formula; space group; case; method; remark; result
monoclinic HfO2; P21/c; Ta on Hf's site next to interstitial H, in its lowest form at each charge; HSE; "the pair may not be bound; not checked against measurements"; "defect level E(+2/0) − E_v, hydrostatic strain with ΔV/V₀ = -1.5% 3.676 eV; defect level E(+2/0) − E_v, hydrostatic strain with ΔV/V₀ = +1.5% 3.668 eV; ε(+2/0) − E_VBM at -2% biaxial (001) strain 3.782 eV; ε(+2/0) − E_VBM at +2% biaxial (001) strain 3.606 eV; ε(+2/0) − E_VBM under [100] uniaxial stress at -1% strain 3.698 eV; ε(+2/0) − E_VBM under [100] uniaxial stress at +1% strain 3.626 eV"
α-gallium nitride; -; Be_Ga-B_Ga associate, in its lowest form at each charge; HSE; "the pair may not be bound; not checked against measurements"; "defect level E(0/-1) − E_v, hydrostatic strain with ΔV/V₀ = -1.5% 0.856 eV; defect level E(0/-1) − E_v, hydrostatic strain with ΔV/V₀ = +1.5% 1.001 eV; ε(0/-1) − E_VBM at -2% biaxial (001) strain 0.819 eV; ε(0/-1) − E_VBM at +2% biaxial (001) strain 0.863 eV; defect level E(0/-1) − E_v in the most stable orientation, uniaxially stressed along [100] to -1% strain 0.877 eV; defect level E(0/-1) − E_v in the most stable orientation, uniaxially stressed along [100] to +1% strain 0.903 eV"